trigonal ordered PdTe1.75Se0.25 in P3m1, No. 156 | PBEsol | bulk modulus: 70 GPa